Computed values

When an O vacancy plus 2 F near the a-SiO2/a-InGaZnO4 heterointerface, model 2 (2.3 Å into the a-InGaZnO4 from interface 1) is calculated with HSE06 (remark: one site in one model; the defect moves or rebonds away from this site; an unsure charge correction; a lower structure may be missing; not checked against measurements), the passivation reaction energy referenced to F2 molecules, with the Fermi level at mid-gap of amorphous InGaZnO4 (negative = exothermic) is -4.10 eV and the energy change on passivating with 2 HF and liberating H2 (negative if exothermic), EF at mid-gap of amorphous InGaZnO4 is 1.71 eV.